Computed values

* OH-terminated anatase TiO₂(001) (4.7 terminal OH nm⁻²), Mo atom (bonded to 6 F, and to O of the surface) of intact adsorbed MoF6, surface coverage 0.78 nm⁻²: r2SCAN ΔSCF on r2SCAN+rVV10 geometries (remark: not checked against measurements; the real surface's full reconstruction is left out; at best metastable, as a reacted form is lower; less sure for a transition metal in a compound) Mo 3d5/2 XPS shift due to initial-state effects, relative to Mo with 6 bonded F neighbors in MoF₆ vapor -0.82 eV